Computed values

Q: What does HSE06 ΔSCF on r2SCAN geometries give for a defect pair of substitutional silicon on the gallium site and substitutional aluminum on the gallium site in indium gallium zinc oxide in P2/m, No. 10 (Ga and Zn ordered in rows, charge +1, atom: O with 1 Si at 1.63 Å and 2 Zn at 2.02 to 2.03 Å, 1.6 Å from the defect) (remark: such values missed their lab check)?
A: The core-level O 1s binding-energy shift (relative to the same site in the perfect crystal) is 0.91 eV and the core-level O 1s binding-energy shift (relative to the mean over O's sites in the perfect crystal) is 0.97 eV.